{"formula": "TaCl4 adsorbed on Al-terminated Al3Ta(110)", "xc": "rev-vdW-DF2", "remark": "the program warned about an electronic state", "minimum Ta-Ta bond length between adsorbate and surface [Å]": 2.69, "shortest Ta-Al distance (adsorbate Ta, surface Al) [Å]": 2.99, "shortest Cl-Al distance (adsorbate Cl, surface Al) [Å]": 2.41, "tantalum–chlorine bond length in the adsorbate [Å]": 2.48}